[DFT (PBEsol)] Ba3MgO (Pm-3m), neutral O vacancy, 40-atom cell: DOS near EF (about ±0.4 eV) = 1.040 states/eV per atom
[hybrid DFT (HSE06)] NbVP (P31m, trigonal), manganese-for-vanadium substitution (Mn_{V}), 1 in 9: DOS near EF (about ±0.4 eV) = 0.353 states/eV per atom